At the DD-RSH-CAM level, a Ti dopant on a C site (Ti_C) in Si2CN4 in Aea2, #41 shows a closest titanium–nitrogen distance, charge state -2 of 1.74 Å, a displacement of Ti from the lattice site in charge state -2 of 1.20 Å, a closest titanium–nitrogen distance, charge state -3 of 1.84 Å, a displacement of Ti from the lattice site in charge state -3 of 1.12 Å, a closest titanium–nitrogen distance, charge state -4 of 1.77 Å and a displacement of Ti from the lattice site in charge state -4 of 1.22 Å.